Computed values

According to ωB97M-V/SMD//B3LYP-D4 with no outer waters, aqueous-phase [Te(C4H3O6)(OH)4]− (octahedral, singlet, ligand bound by 2 alcohol O, protonated at carboxyl O; ligand, in any protonation state: L-tartrate) has a lowest Wiberg bond order from Te to the ligand's alcohol O of 0.54, a highest Wiberg bond order from Te to the ligand's alcohol O of 0.55, a lowest Wiberg bond order from Te to hydroxide of 0.55 and a highest Wiberg bond order from Te to hydroxide of 0.67.